Simulation summary

formula	space group	method	result	expt.
LiCl	P63/mmc	DFT-r2SCAN	calculated density 2.11 g/cm3; E_compound − E_competing phases 17 meV per atom; cohesive energy per atom 3.49 eV/atom	LiCl (Fm-3m): density 2.068 g/cm³ (single crystal, 295 K), cohesive energy 689.66 kJ/mol (standard enthalpy of atomisation at 298 K)
YSe (yttrium selenide)	R3m	DFT-r2SCAN	calculated density 5.76 g/cm3; cohesive energy per atom 5.32 eV/atom; electronic density of states at the Fermi level N(EF) 0.208 per eV per atom	-
Na2CdSe2 (sodium cadmium selenide)	P-4m2	r2SCAN+rVV10	calculated density 3.98 g/cm3; E_compound − E_competing phases 144 meV per atom; cohesive energy per atom 2.73 eV/atom	-
W-Pt compound W3Pt	P21/m	DFT-r2SCAN	calculated density 19.85 g/cm3; E_compound − E_competing phases 30 meV per atom; cohesive energy per atom 7.50 eV/atom; electronic density of states at the Fermi level N(EF) 0.48 per eV per atom	-
KNa3Al4Si4O16	I-4	DFT-r2SCAN	calculated density 2.50 g/cm3; E_compound − E_competing phases 27 meV per atom; cohesive energy per atom 5.92 eV/atom	KNa3Al4Si4O16 (nepheline, P63): density 2.61 g/cm³
Mg2Rh3Ge (magnesium rhodium germanide)	P63/mmc	DFT-r2SCAN	calculated density 7.59 g/cm3; E_compound − E_competing phases 163 meV per atom; cohesive energy per atom 4.43 eV/atom; electronic density of states at the Fermi level N(EF) 0.65 per eV per atom	-
ZrPdGa	P-62m	DFT-r2SCAN	calculated density 8.49 g/cm3; E_compound − E_competing phases 25 meV per atom; cohesive energy per atom 5.00 eV/atom; electronic density of states at the Fermi level N(EF) 0.29 per eV per atom	-
NiAs-type TiS	-	r2SCAN+rVV10	calculated density 4.52 g/cm3; E_compound − E_competing phases 66 meV per atom; cohesive energy per atom 5.63 eV/atom; electronic density of states at the Fermi level N(EF) 0.68 per eV per atom	density 4.57 g/cm³ (x-ray)
ZrGeSi	Cmcm	DFT-r2SCAN	calculated density 6.06 g/cm3; E_compound − E_competing phases 9 meV per atom; cohesive energy per atom 5.39 eV/atom; electronic density of states at the Fermi level N(EF) 0.20 per eV per atom	-
Li2CaGe2 (lithium calcium germanide)	I4/mmm	r2SCAN+rVV10	calculated density 3.34 g/cm3; cohesive energy per atom 3.23 eV/atom; electronic density of states at the Fermi level N(EF) 0.256 per eV per atom	-
Hg3ZnS2Cl4	P63mc	DFT-r2SCAN	calculated density 5.64 g/cm3; E_compound − E_competing phases 4 meV per atom; cohesive energy per atom 2.19 eV/atom	Hg3ZnS2Cl4 (phase not stated): density 5.861 g/cm³ (calculated from X-ray cell)
Li2TeO4	Cmmm	DFT-r2SCAN	calculated density 4.36 g/cm3; E_compound − E_competing phases 66 meV per atom; cohesive energy per atom 4.01 eV/atom	Li2TeO4 (tetragonal, distorted inverse spinel, P4122): density 4.48 g/cm³ (measured density)